Computed values

compound	symmetry	case	method	remark	result
ordered LiSn₀.₅Ge₀.₅O₂	Cm	-	DFT (r2SCAN)	-	mean atomic volume 12.1 Å³ per atom
Hf₃Si₅Ge	C2	-	r2SCAN+SOC	-	formation energy from the elements -0.45 eV/atom
CrCu5As	P4/mmm	-	PET-OMat-S (machine-learned potential)	not the ground state; doubtful: it relaxed to a cell whose proportions differ from the given one's by over 8%	mean atomic volume 14.1 Å³ per atom
Ta₃TiMn₈Ga₄	Pm3̄m	on the lattice of Ta3TiMn8Al4	rMS-RPBEl	doubtful	net magnetization 0.56 Bohr magnetons per atom
CoAu₂CuGe₂	C2/m	on the lattice of CoAu2CuSn2	PBEsol+DMFT	-	largest long-lived d-shell local moment in the paramagnetic state 0.742 μB; instantaneous d-shell moment (maximum over sites) 1.553 μB; quasiparticle mass enhancement 1/Z 1.766
TaS₂	R3m	at 6 GPa	BEEF-vdW	-	calculated band gap 0.00 eV
In₂Hf₂O₇	C2/m	on the lattice of Ga2Hf2O7	DFT (r2SCAN)	doubtful	harmonic mean of the directional hole effective masses 1.377 m₀
2H-WTe₂	-	-1.5% uniaxial strain along [11-20]	hybrid DFT (HSE06)	-	reflectance R at λ = 589 nm 41.54 %; refractive index n (λ = 589 nm) 4.406; extinction coefficient κ (λ = 589 nm) 0.960; refractive index n (λ = 193 nm) 1.618; extinction coefficient κ (λ = 193 nm) 2.507
AgNi₂SbTe₄	I4̄2m	-	DFT (LDA)	-	N(E) within ~0.2 eV of EF 0.691 states/eV per atom
URuGa₅	P4/mmm	+1.6% uniaxial strain along [001]	DFT (PBEsol)	-	mean lateral strain ε_lat -0.584 %
Nb₆C	P3̄1m	on the lattice of Zr6C	MS-PBEl	-	N(E) within ~0.2 eV of EF 1.212 states/eV per atom
Ru₂PtAgAl₆	Amm2	-	hybrid DFT (HSE06)	-	calculated band gap 0.00 eV
Cu₂SiS₂Te	Imm2	on the lattice of Cu2GeS2Te	PET-OMAD-S (machine-learned potential)	-	shear modulus (VRH average) 32.39 GPa; modulus of elasticity (Hill average) 83.00 GPa; Hill-averaged Poisson ratio 0.281; speed of sound (longitudinal, polycrystalline) 4.748 km s⁻¹; aggregate shear-wave velocity VS 2.619 km s⁻¹; θD from elastic constants 318.4 K
ZrOsCoGa	F4̄3m	-	PET-OMat-S (machine-learned potential)	-	shear modulus (VRH average) 69.85 GPa; modulus of elasticity (Hill average) 186.0 GPa; C11 256.6 GPa; C12 147.6 GPa; C44 82.46 GPa; Hill-averaged Poisson ratio 0.331
C₃Te₈	P1̄	at 1 GPa	vdW-DF-cx	-	calculated band gap 0.24 eV
Pt₄Cu₅Al₃	P3m1	-	MACE-MPA-0 (machine-learned potential)	-	formation energy from the elements -0.48 eV/atom